Calculated properties

reaction CCHCHCO* + O* → CCCHCO* + OH* on the W(110) surface
functional: rev-vdW-DF2
remark: this method missed its lab check; the barrier may be too low, as DFT didn't follow the whole path
activation barrier from reactants adsorbed at infinite separation: 2.17 eV

perovskite SrTiO3, (110) film clamped to the lattice of SrRuO3, space group Cc, pseudocubic axes a ≤ b
functional: DFT-LDA
remark: the same calculation in PBEsol on the r2SCAN+rVV10 structure missed its lab check
ε<sub>∞</sub> along a: 6.31
clamped-ion permittivity along the b axis: 6.31
clamped-ion dielectric constant in the c direction: 6.34

orthorhombic Pca2_1 ZrO<sub>2</sub> with La and Ti on 6.25% and 3.12% of the cation sites and compensating V_O on 1.56% of the O sites, zero stress, single Zr<sub>29</sub>La<sub>2</sub>TiO<sub>63</sub> SQS, single domain, axis 1 ∥ long axis, axis 3 ∥ P (fluorite reference)
functional: r2SCAN meta-GGA
remark: not checked against measurements
piezo coefficient d33: -2.4 pm/V
piezo coefficient d31: -6.8 pm/V
piezo coefficient d32: -3.4 pm/V
piezo coefficient d15: -6.7 pm/V
piezo coefficient d24: 8.6 pm/V
effective thin-film piezoelectric constant d33,f, clamped in plane, along c: -5.05 pm/V

process e⁻ + SiF<sub>2</sub>(NH<sub>3</sub>) → SiF(NH<sub>3</sub>)⁻ + F (DEA, gas phase, product anion as loosely associated fragments)
functional: CCSD(T)//ωB97X-D3(BJ)
remark: not checked against measurements
0 K thermochemical limit for the reaction: 6.18 eV

silicon (Si) (space group Fd-3m), Sn substituting for Si at an undissociated screw dislocation, Burgers vector 1/2⟨110⟩, line along ⟨110⟩, core structure: glide set, reconstructed with a double period, one defect per 15.4 Å of line
functional: HSE06 on r2SCAN geometries
remark: not checked against measurements
lowest-formation-energy charge state in the dislocation core, E<sub>F</sub> at midgap: 0.00 e
ground-state charge of the defect in bulk material away from the dislocation, E<sub>F</sub> at the middle of the band gap: 0.00 e

benzene adsorbed on amorphous SiO2 with 4.1 F per nm², not dissociated, surface concentration 0.69E14 cm-2
functional: HSE06-D3//r2SCAN+rVV10
remark: not checked against measurements; one small patch, and a learned potential made the glass; the surface is metastable, as it has a lower form
ΔE<sub>ads</sub> (negative means binding): -0.63 eV

the gas-phase dissociative electron attachment e⁻ + TaCl4(OPh) → TaCl3(OPh) + Cl⁻
functional: PBE0-D3(BJ)//ωB97X-D3(BJ)
remark: not checked against measurements
0 K thermochemical limit for the reaction: 0.39 eV

free pair of neutral selenium and yttrium atoms, lowest-lying state found, unrestricted orbitals
functional: scalar-relativistic CCSD(T)
remark: less sure, as one determinant describes the pair poorly; unlike r2SCAN's
number of excess majority-spin electrons at a distance of 1.3 Å: 1